{"compound": "monoclinic Pb₃ZrTi₂O₉", "space_group": "Pm", "method": "DFT-PBE", "volume per atom [Å^3/atom]": 13.8}